Computed values

Q: What does WC give for CdMg2Te3 in Cmc21, No. 36?
A: The mean atomic volume is 34.1 Å3/atom.

Q: What does r²SCAN give for LuScCu2O2Te2 in P4mm (remark: without LO-TO splitting)?
A: The highest optical phonon frequency at Γ is 519 1/cm.

Task: estimate the BLYP+D4 result for Zn2Be2STe3 in Pmm2, No. 25.
Answer: harmonic mean of the directional hole effective masses 0.303 m0, modulus of rigidity (Hill average) 33.36 GPa, E_VRH 84.31 GPa, ν (Hill average) 0.264 and longitudinal wave velocity of the polycrystalline aggregate 4.515 km s⁻¹

Q: What does GGA-PBEsol give for ordered Na0.5Li1.5S in P-4m2, No. 115 (remark: without LO-TO splitting)?
A: The highest optical phonon frequency at Γ is 436 1/cm.